LDA+SOC gives AlBN2 (C2/m) an energy of formation of -1.04 eV/atom. r2SCAN+rVV10 predicts that bixbyite Al2O3 (Ia-3) (remark: doubtful: it includes the strain energy of another functional's geometry) has an energy of formation of -3.38 eV/atom. When Al2O3 (α (corundum), R-3c) is measured, the formation enthalpy is -1669.8 kJ/mol, or -3.4612 eV/atom (298 K). PET-OMat-S (machine-learned potential) predicts that Ta4WMo3N8 (C2/m) has an energy of formation of -0.74 eV/atom. LDA predicts that Al2GaP2As (Imm2) has an energy of formation of -0.50 eV/atom. BLYP gives MoWGeSi3 (Amm2) an energy of formation of 0.04 eV/atom. LDA predicts that TaVO5 (Pmc21) (remark: doubtful: it includes the strain energy of another functional's geometry) has an energy of formation of -2.78 eV/atom. PBE+U predicts that Ca2MnSi2O7 (P-421m) has an energy of formation of -3.19 eV/atom. TPSS gives BiTlTe2 (R-3m) (remark: doubtful: it includes the strain energy of another functional's geometry) an energy of formation of -0.31 eV/atom. r²SCAN gives SnMgGe2Sb4 (Cm) an energy of formation of 0.13 eV/atom. rev-vdW-DF2 predicts that HfPtSSe3 (Pm) has an energy of formation of -0.87 eV/atom. RPBE gives LuCs3Cl3Br3 (R3m) (remark: doubtful: it includes the strain energy of another functional's geometry) an energy of formation of -1.99 eV/atom. PET-OMat-S (machine-learned potential) gives Ta4Sn4C5Ge3 (P3m1) (remark: doubtful: it includes the strain energy of another functional's geometry) an energy of formation of 0.39 eV/atom. PBE predicts that Bi2Sb2S3Te3 (Cm) (remark: doubtful: it includes the strain energy of another functional's geometry) has an energy of formation of -0.20 eV/atom. r²SCAN predicts that ordered Sc0.5In0.5N (P-3m1) has an energy of formation of -1.05 eV/atom. PBE+D3(BJ) predicts that ReWS2Se2 (P3m1) has an energy of formation of -0.50 eV/atom. rVV10 gives Ga4TeSeS2 (P3m1) (remark: doubtful: it includes the strain energy of another functional's geometry) an energy of formation of -0.53 eV/atom. MS2 gives CdSnS2 (P4mm) (remark: doubtful: it includes the strain energy of another functional's geometry) an energy of formation of -0.27 eV/atom. PET-MAD-S 1.6 (machine-learned potential) predicts that ordered Sn0.875Si0.125 (P3m1) has an energy of formation of 0.08 eV/atom. LAK gives GeNbCSn (P3m1) (remark: doubtful: it includes the strain energy of another functional's geometry) an energy of formation of 0.69 eV/atom. PW91 gives PdCdMg4As4 (Pm) (remark: doubtful: it includes the strain energy of another functional's geometry) an energy of formation of -0.44 eV/atom. r²SCAN predicts that BaSrHf2O6 (P4/mmm) has an energy of formation of -3.74 eV/atom. PBEsol predicts that Ta5WC2N4 (Cm) (remark: doubtful: it includes the strain energy of another functional's geometry) has an energy of formation of -0.96 eV/atom. PBE predicts that Ta2Nb2VN5 (Imm2) (remark: doubtful: it includes the strain energy of another functional's geometry) has an energy of formation of -0.95 eV/atom. MACE-MPA-0 (machine-learned potential) predicts that TaNbSi2 (R-3m) has an energy of formation of -0.15 eV/atom.